First-principles data

1. Nb3Al (Pm-3n): r²SCAN (remark: not checked against measurements) bulk ballistic conductance per unit area along [001] at 300 K 0.964 ×10¹⁵ S/m²